Calculated properties

According to r2SCAN meta-GGA, TaMnPt2 (space group I4/mmm) has a magnetic moment per atom of 0.8 μB per atom.

At the r2SCAN meta-GGA level, Cd2 Hg1 S2 Se1 (space group P3m1, #156) shows a bulk elastic modulus of 57 GPa.

At the PBEsol+DMFT level, RhCo2Ni2Al5 (space group P4/mmm) shows a long-time d-shell moment in the paramagnet (maximum over sites) of 0.207 Bohr magnetons, a highest instantaneous on-site magnetic moment of the d electrons of 1.331 Bohr magnetons and a quasiparticle mass enhancement of 1.331.

At the r2SCAN meta-GGA level, Cs1 Se2 Ti1 (space group C2/c, #15) (-3% biaxial strain in the (100) plane) (remark: doubtful) shows a hole eff. mass (directional harmonic avg.) of 4.468 m_e.

According to HSE06 hybrid DFT, La1 Mg2 O6 Ta1 (space group R-3, #148) has an onset of the high-absorption region (α ≥ 10/μm) of 6.016 eV, a reflectivity R(λ = 589 nm) of 10.51 %, a refractive index n (λ = 589 nm) of 1.960, an extinction coefficient at 589 nm of 0.000, a refractive index n (λ = 193 nm) of 2.873 and an extinction coefficient at 193 nm of 1.050.

According to DFT (PBEsol), Y3ScGa4O12 (space group Pm) has a hole eff. mass (directional harmonic avg.) of 1.194 m_e, a Hill shear modulus of 85.41 GPa, an isotropic Young's modulus in the Voigt–Reuss–Hill (VRH) scheme of 223.4 GPa, a Poisson's ratio from the Hill-averaged bulk and shear moduli of 0.308 and a polycrystalline longitudinal sound velocity of 7.116 km s⁻¹.

At the DFT (PBEsol) level, Ta1 V7 (space group I4/mmm, #139) (+1.5% shear strain between [001] and [100]) shows a D(E) averaged from about 0.2 eV below to about 0.2 eV above E<sub>F</sub> of 1.706 states/eV per atom, an E<sub>strained</sub> − E<sub>unstrained</sub> of 0.295 meV/atom and a τ of 0.435 GPa.

According to PET-OMat-S (machine-learned potential), C5 Mo2 Ta2 Zr1 (space group C2/m, #12) (+1% biaxial strain in the (100) plane) has an atomic volume of 11 Å3/atom.

At the DFT (PBEsol) level, Cu3 P2 Sc1 (space group P-3m1, #164) shows a softest optical mode frequency at q = 0 (negative if unstable) of 75.62 cm⁻¹.

At the EAM (force field) level, Fe3 Ni4 Pt1 (space group Pmmm, #47) (remark: without LO-TO splitting) shows a highest phonon wavenumber at q = 0 (without LO–TO splitting) of 304 cm⁻¹.

According to r2SCAN meta-GGA, P2 Sc1 Zr1 (space group R-3m, #166) (-1.2% uniaxial strain along [0001]) has a D(E) averaged from about 0.2 eV below to about 0.2 eV above E<sub>F</sub> of 0.367 states/eV per atom, an average Fermi velocity of 6.460 10⁵ m/s, an E<sub>strained</sub> − E<sub>unstrained</sub> of 1.248 meV/atom and a σ (uniaxial, tension positive) of -1.734 GPa.

According to OFR2, As2 Se4 Sn1 Te1 (space group P1, #1) has a computed E<sub>g</sub> of 0.9 eV.

According to PBE0, Hf4 S3 Se7 Sn1 (space group P3m1, #156) (+1.6% uniaxial strain along [1-100], other dimensions held) (remark: doubtful: the step to a band edge, which was taken from another method's bands, may not hold here) has a computed E<sub>g</sub> of 1.7 eV.

At the DFT (PBEsol) level, Mg2AsN3 (space group Cmce) shows a hole eff. mass (directional harmonic avg.) of 0.958 m_e.

At the r2SCAN+rVV10 level, CoRuCuAl2 (space group P4mm) (+3.6% shear strain between [001] and [100]) shows a D(E) averaged from about 0.2 eV below to about 0.2 eV above E<sub>F</sub> of 0.650 states/eV per atom, an E<sub>strained</sub> − E<sub>unstrained</sub> of 6.940 meV/atom and a τ of 5.055 GPa.

At the r2SCAN+rVV10 level, Cd2 Ge2 Se1 Te3 (space group P3m1, #156) (on the lattice of Ge2Zn2SeTe3) shows a D(E) averaged from about 0.2 eV below to about 0.2 eV above E<sub>F</sub> of 0.283 states/eV per atom.

According to DFT-LDA, FeCo4Pt6Ni (space group Pmm2) has a D(E) averaged from about 0.4 eV below to about 0.4 eV above E<sub>F</sub> of 1.275 states/eV per atom, a spin polarisation near the Fermi level of -37.61 % and a maximum spin magnetic moment on a single atom of 2.741 Bohr magnetons.

At the DFT (PBEsol) level, Al1 Au2 (space group P6<sub>3</sub>/mmc, #194) shows a D(E) averaged from about 0.2 eV below to about 0.2 eV above E<sub>F</sub> of 0.226 states/eV per atom.

At the DFT (PBEsol) level, Cu1 Mn4 Sc5 (space group P4/mmm, #123) shows a D(E) averaged from about 0.2 eV below to about 0.2 eV above E<sub>F</sub> of 1.315 states/eV per atom, a spin polarisation near the Fermi level of -65.23 % and a maximum spin magnetic moment on a single atom of 2.165 Bohr magnetons.

At the BEEF-vdW level, Ag1 Au4 In6 La2 Y4 Zn1 (space group Imm2, #44) (remark: doubtful: it includes the strain energy of another functional's geometry) shows an E<sub>f</sub> of -0.6 eV per atom.

At the r2SCAN+D3(BJ) level, Se7 Ta2 Te1 Zr2 (space group Pm, #6) shows an E<sub>f</sub> of -1.1 eV per atom.

At the HSE12s level, Ag1 Cu4 Sn1 (space group F-43m, #216) shows a computed E<sub>g</sub> of 0.0 eV.

At the DFT (PBEsol) level, Ge2 Ti3 Zr1 (space group Fmm2, #42) shows an atomic volume of 17 Å3/atom.

At the vdW-DF3-opt2 level, K3 O4 Sb1 (space group P-43n, #218) (remark: doubtful) shows a hole eff. mass (directional harmonic avg.) of 6.810 m_e.

According to HSE06 hybrid DFT, Mg3 O8 Si2 Sn1 (space group C2/m, #12) (-2% biaxial strain in the (100) plane) has a largest O–ligand distance in the first coordination shell of 1.657 Å and a lattice strain perpendicular to the (100) planes of 3.101 %.

At the WC level, Ga5PAs4 (space group R-3m) (remark: doubtful) shows a D(E) averaged from about 0.2 eV below to about 0.2 eV above E<sub>F</sub> of 0.535 states/eV per atom.

At the r2SCAN meta-GGA level, Fe1 Zn2 (space group Pnma, #62) shows a D(E) averaged from about 0.4 eV below to about 0.4 eV above E<sub>F</sub> of 0.397 states/eV per atom, a spin polarisation near the Fermi level of -32.24 % and a maximum spin magnetic moment on a single atom of 2.602 Bohr magnetons.

According to SOGGA, Zr6RuO (space group P-1) has a D(E) averaged from about 0.2 eV below to about 0.2 eV above E<sub>F</sub> of 0.615 states/eV per atom.

According to DFT (PBE), C5 Mn11 W6 (space group C2/m, #12) has an atomic volume of 11 Å3/atom.

According to r2SCAN+D3(BJ), 3R-WS2 (space group R3m) (+4.5% shear strain between [1-100] and [11-20]) (remark: doubtful) has a CBM effective mass of 0.58 m_e.

According to r2SCAN meta-GGA, Cr2 Hg1 O4 (space group I4<sub>1</sub>/amd, #141) (-2% biaxial strain in the (100) plane) has a c-axis lattice parameter of 8.450 Å, a theoretical density of 7.627 g/cm3, an avg. NN distance r<sub>NN</sub> of 2.015 Å, a minimum distance from Hg to its nearest neighbors of 2.171 Å, a largest Hg–ligand distance in the first coordination shell of 2.184 Å and a lattice strain perpendicular to the (100) planes of 2.165 %. In the lab, unstrained Cr2 Hg1 O4 (cubic F, Fd-3m) shows a density of 7.54 g/cm³.

At the PBEsol+SOC level, FeIr3 (space group Pm-3m) (-1.6% uniaxial strain along [001]) shows a magnetic moment per atom of 0.0 μB per atom.